DFT results

HSE06 predicts that B hopping between interstitial positions in β-Si₃N₄ [P6₃/m] (path: the lowest for long-range travel along one line, charge +1) (remark: not checked against measurements) has a migration energy barrier of 1.10 eV, a migration volume (positive if pressure raises the barrier) of 6.7 Å3, a rate of change of the diffusion barrier with equibiaxial tensile strain in the (001) plane of -241 meV/%, a min. dE_m/dε over orientations (uniaxial stress ∥ [100], tensile ε > 0) of -185 meV/% and a maximum strain derivative of the migration barrier over orientations, uniaxial stress along [100] (tensile strain positive) of 68 meV/%.

LAK on r2SCAN geometries predicts that an In atom (with a share of the trapped electrons; neighbours O at 2.19, 2.22, 2.25 and 2.42 Å; nearest metal In at 2.93 Å; 1.65 Å from the defect) at an O vacancy (charge 0; the missing O was bonded to 2 In and 1 Zn; nearest metals In at 1.6 Å, In at 1.7 Å, Zn at 2.2 Å, Ga at 3.2 Å and Zn at 3.3 Å) in low-density non-crystalline InGaZnO₄ (mass density 5.24 g/cm³) (remark: such values missed their lab check, which had only other elements; a learned potential made the glass) has a ¹¹⁵In nuclear quadrupole coupling constant (C_Q) of 319 MHz and an electric-field-gradient (EFG) asymmetry η of 0.87.

r²SCAN gives the F-decorated O vacancy close to the interface of Al₂O₃ on Si(001) (0.2 Å into the amorphous Al2O3 from interface 1, the upper (001) face of Si against Al2O3) (remark: one site in one model; not checked against measurements) an E_b(F) at constant q = 0 (vs. free F atom, E_b > 0 means bound) of 4.03 eV, an energy required to remove F as a free atom with E_F at the top of the Si valence band of 4.82 eV, a dissociation energy to release a free F atom with the Fermi level at midgap of Si (positive if bound) of 4.45 eV and an energy required to remove F as a free atom with E_F at the bottom of the Si conduction band of 4.55 eV.

ωB97M-V//ωB97X-D3(BJ) predicts that gaseous FeMe2⁻ (anion of: dimethyliron) has a ground-state multiplicity of 4.

PBE0-D3(BJ)/SMD//B3LYP-D4 gives the wet-etch step in which H₃PO₄ in water breaks the Ge-O bond of the GeO₂ cluster model Ge(OH)₃-OGeH₃ (3 additional explicit water molecules, 1 M etchant, associative mechanism) (remark: this method missed its lab check) a reactant-complex free energy at 25 °C, referenced to the free reactants of 9.8 kJ/mol, a Gibbs free energy of the first transition state (Ge-O bond formation) relative to the separated reactants at 25 °C of 27.5 kJ/mol, a relative Gibbs energy of intermediate 1 (adduct, 25 °C, separated reactants = 0) of 18.5 kJ/mol, a relative Gibbs energy of TS2 (hydrogen transfer, 25 °C, separated reactants as zero) of 20.5 kJ/mol, a ΔG(separated reactants → adduct Int2) at 25 °C of 26.2 kJ/mol and a free energy at 25 °C of the third activated complex (cleavage of the Ge-O bond) with the separated reactants taken as zero of 35.4 kJ/mol.

ωB97M-V//ωB97X-D3(BJ) gives gaseous GaMe(iBu) (name: isobutyl(methyl)gallium) a √⟨r²⟩ of the excess-electron orbital at the anion's equilibrium structure of 2.2 Å.

ωB97M-V//ωB97X-D3(BJ) gives gaseous CrI⁺ (cation of: chromium monoiodide) a ground-state multiplicity of 5.

r2SCAN + T-matrix and Boltzmann transport gives a Bi-on-Si substitution (Bi(Si)) in zinc-blende GeSi [F-43m] (ordered host, defect in charge state +1, excluding free-carrier scattering) (remark: this method missed its lab check on dopants that give free carriers; the real, disordered material conducts heat much less well) a defect density required to reduce the lattice thermal conductivity by 10% at room temperature of 5.7e+17 cm⁻³ and a defect density required to reduce the lattice thermal conductivity by 50% at room temperature of 2.6e+19 cm⁻³.

LAK on r2SCAN geometries gives an O atom (bonded to 2 In and 2 Zn; 2.90 Å from the defect) at interstitial H (charge +1; as a hydroxyl; nearest metals Zn at 2.3 Å, In at 2.3 Å, Zn at 2.4 Å, Ga at 2.7 Å and Zn at 3.0 Å) in amorphous In-Ga-Zn oxide (In:Ga:Zn = 2:1:3) (remark: such values missed their lab check; a learned potential made the glass) a ¹⁷O QCC (C_Q) of 1.78 MHz.

PBEsol gives the (10-10) 180° domain wall in wurtzite GaP (IDB* zigzag inversion domain boundary, +3% biaxial strain perpendicular to the c axis) (remark: not checked against measurements) a domain-wall migration barrier per unit area of 432.4 mJ/m² and a difference in polarization between the domains on either side of the wall of 179.5 μC cm⁻².

r2SCAN with HSE06 band edges gives a Fe-on-Ga substitution (Fe(Ga)) in monoclinic Ga₂O₃ (Wyckoff position 4i, 6-fold coordinated by O at 2.00 Å on average, Δμ_i = 0 for all elements (elemental references)) (remark: not checked against measurements) a defect formation energy E^f for a mid-gap Fermi level of 1.26 eV and a most stable charge state with the Fermi level at midgap of 0.00 e.

scalar-relativistic r2SCAN gives a free pair of neutral phosphorus and lutetium atoms (spin treatment: unrestricted, state: lowest found) an expectation value of the total spin-squared operator S² at r = 1.2 Å of 2.01, an expectation value of the total spin-squared operator S² at r = 1.3 Å of 0.00, an expectation value of the total spin-squared operator S² at r = 1.4 Å of 0.33, an expectation value of the total spin-squared operator S² at r = 1.5 Å of 0.66, an expectation value of the total spin-squared operator S² at r = 1.6 Å of 0.60 and an expectation value of the total spin-squared operator S² at r = 1.8 Å of 0.07.

r2SCAN-D4//PBE0-D3(BJ) gives the gas-phase reaction HfCl3(NHEt) → HfHCl3 + HN=CHMe (remark: not checked against measurements; the saddle lies below the separated products) a Δ‡H at 298 K (one step) of 161.4 kJ/mol.

LAK on r2SCAN geometries predicts that a Ga atom (neighbours O at 1.77, 1.83, 1.86 and 2.06 Å; nearest metal Ga at 2.74 Å; 3.21 Å from the defect) at an O vacancy (charge +2; the missing O was bonded to 2 Ga and 1 Zn; nearest metals Zn at 1.9 Å, Ga at 2.2 Å, Zn at 2.5 Å, Zn at 2.6 Å and Ga at 2.9 Å) in amorphous In-Ga-Zn oxide (In:Ga:Zn = 1:1:2) (remark: such values missed their lab check; a learned potential made the glass; includes a lasting rearrangement of the glass) has a nuclear quadrupole coupling constant C_Q of ⁷¹Ga of 36.8 MHz and an electric-field-gradient (EFG) asymmetry η of 0.72.

r²SCAN gives Si₃Ge in the P-4m2 structure with 4.17% N occupancy of the Si sublattice (1.5×10²¹ cm⁻³) (ordered alloy, periodic array of neutral dopants, site beside 4 Si, at the undoped r2SCAN lattice, site symmetry m, no spin-orbit coupling) (remark: not checked against measurements; another form is close in energy, and other methods may prefer it) a magnetic moment per dopant atom of 1 μ_B, a local magnetic moment of N of 0.06 μ_B and a contribution of N's neighbours to the magnetic moment of 0.24 μ_B.

r2SCAN+rVV10 gives a surface Ir atom (bonded to 9 Ir, and to Cl of the adsorbate; 1.2 Å below the adsorbate-free surface's top heavy atom; one of 2 alike) beside intact adsorbed HfCl4 on Ir(111), with a quarter layer of O in fcc hollows (2×2) (coverage 0.98 per nm²) a minimum Ir–Ir bond length of 2.70 Å, a length of the longest iridium–iridium bond of 2.74 Å and a substrate–adsorbate bond distance d(Ir–Cl) of 2.44 Å.

HSE06 ΔSCF on r2SCAN+rVV10 geometries gives a Si atom (bonded to 2 H and 2 I, and to O of the surface) of intact adsorbed SiH2I2 on hydroxyl-covered (0001) face of alpha-Al₂O₃ bearing 15.3 bridged OH groups per square nanometre (surface concentration Γ = 0.73 nm⁻²) (remark: not checked against measurements) a Si 2p3/2 core-level shift relative to Si bonded to 2 H and 2 I in gas-phase SiH₂I₂ of -2.08 eV.

RPBE on r2SCAN geometries predicts that dissolved Si in Ta [P42/mnm] (remark: the same calculation in r2SCAN missed its lab check) has an equilibrium interstitial diffusion activation energy Q, measured from its lowest-energy site of 3.40 eV.

RPBE//rev-vdW-DF2 predicts that BN* → B* + N* on Si-terminated tetragonal WSi₂(112) (remark: not checked against measurements; the surface itself rearranges; an adsorbed atom has sunk below the surface) has a ΔE of reaction with adsorbates at infinite separation of 0.02 eV.

HSE06 predicts that a N-on-O substitution next to a Zn monovacancy (N(O)–V(Zn)) in wurtzite ZnO (charge +1, spin 1, about C1 symmetry, nucleus: N with 1 O at 1.24 Å and 3 Zn at 2.14 to 2.19 Å, part of the defect and with the most spin) has a principal component of A(¹⁴N) with the smallest absolute value of -12.7 MHz, an intermediate-magnitude principal value of the ¹⁴N hyperfine tensor of 23.1 MHz, a largest-magnitude principal value of the ¹⁴N hyperfine tensor of 24.1 MHz and a core spin-polarisation contribution to the ¹⁴N Fermi contact term of -23.3 MHz.

B2GP-PLYP-D3(BJ)//ωB97X-D3(BJ) gives e + CHClBrI → Cl + CHBrI+ + 2e (dissociative ionization, gas phase) (remark: this method's mean absolute error is over its lab check's limit) a thermodynamic energy threshold E_thr at 0 K of 10.93 eV.

RPBE//rev-vdW-DF2 predicts that Ti(N(CH3)2)2 adsorbed on N/Ti-terminated TiN(100) (remark: the same calculation in rev-vdW-DF2 missed its lab check) has a formation energy referenced to solid Ti and gas-phase CH₄, NH₃ and H₂ of 4.29 eV.

RPBE on rescaled rev-vdW-DF2 geometries gives atomic N on the Si-terminated IrSi(011) surface (axes b < a < c, 1.3 N atoms/nm², most stable site) (remark: the same calculation in rev-vdW-DF2 missed its lab check on pure metals) a nitrogen adsorption energy ΔE_ads referenced to NH₃(g) − 3/2 H₂(g) (negative values are exothermic) of 1.88 eV.

r2SCAN+rVV10 gives the band of the antisymmetric Si-C stretch of CH3 bonded to Ru and Si (one mode per cell) at the reacting site before the step Cl* + SiMe3* → SiMe3Cl (earlier: SiMe3Cl dissociates at its bond to Cl) on clean Ru(0001) (cell area 1.0 nm²) a d_avg of the bonds involved in the stretching mode of 1.921 Å, a bond-parallel Cartesian force constant k_∥ between the two bonded atoms of 9.5 eV/Å² and a share of the assigned vibration in the band of 72 %.

r2SCAN with semicore states gives a Ga atom (bonded to 4 O at 1.80 to 1.87 Å) (the 3rd highest in coupling of 3 such) in non-crystalline Ga-Zn oxide of metal composition Ga:Zn = 1:2 (melt-quench model no. 2, without defects) (remark: such values missed their lab check; a learned potential made the glass) a nuclear quadrupole coupling constant C_Q of ⁷¹Ga of -18.5 MHz.

LDA predicts that Pca2₁ HfO₂ with 12.5% Ti on the cation sites (no applied stress, random alloy modelled by one Hf₂₈Ti₄O₆₄ SQS, single-domain, axis convention: 1 the longest axis, 3 parallel to P on the fluorite-referenced branch) (remark: not checked against measurements) has a C11 of 402 GPa, a C22 of 412 GPa, a C33 of 396 GPa, a C23 of 135 GPa, a C13 of 119 GPa and a C12 of 158 GPa.

optB88-vdW//rev-vdW-DF2 predicts that Mo(CO)₃(ads) → Mo(CO)₂(ads) + CO(ads) on Mo(110) (remark: the same calculation in rev-vdW-DF2 missed its lab check) has an activation energy (E_a) relative to the adsorbed reactant state of 0.38 eV.

rev-vdW-DF2 predicts that MoH2(cyclo[CCHCHCHCH])Cp adsorbed on Si-terminated tetragonal MoSi2(112) (remark: this method missed its lab check) has an energy of formation from Mo(s), CH₄(g) and H₂(g) of 9.85 eV.

scalar-relativistic r2SCAN predicts that a free pair of neutral cobalt and cesium atoms (spin treatment: unrestricted, state: lowest found) has an expectation value of the total spin-squared operator S² at r = 0.3 Å of 2.01, an expectation value of the total spin-squared operator S² at r = 0.35 Å of 2.00, an expectation value of the total spin-squared operator S² at r = 0.4 Å of 1.00, an expectation value of the total spin-squared operator S² at r = 0.45 Å of 2.01, an expectation value of the total spin-squared operator S² at r = 0.5 Å of 1.02 and an expectation value of the total spin-squared operator S² at r = 0.6 Å of 2.01.

ωB97X-D3(BJ) predicts that gaseous CdBr⁻ (singlet, anion of: cadmium monobromide) has a distance between the cadmium and bromine atoms of 2.844 Å.

PBE0-D3(BJ) gives gaseous Zr(NMe2)3(iPr-amd) (iPr-amd: N,N'-diisopropylacetamidinato) a shortest Zr–N bond distance between the central atom and a ligand of 2.038 Å, a r_max(Zr–N), central atom to ligand of 2.328 Å, an intrinsic atomic orbital charge on the central Zr of 1.41 e and a central-atom Zr charge from Bader charge analysis of 2.45 e.

r2SCAN+rVV10 gives SnS-structured SnS in the monolayer limit (uniform polarization reversal at fixed lattice, s is the path length over all atoms) (remark: not checked against measurements) a cation off-centring along the armchair axis at path coordinate s = 0.14 Å of 0.35 Å, a cation off-centring along the armchair axis at path coordinate s = 0.3 Å of 0.23 Å, a cation off-centring along the armchair axis at path coordinate s = 0.46 Å of 0.12 Å, a cation off-centring along the armchair axis at path coordinate s = 0.59 Å of 0.05 Å and a cation off-centring along the armchair axis at path coordinate s = 0.75 Å of 0.00 Å.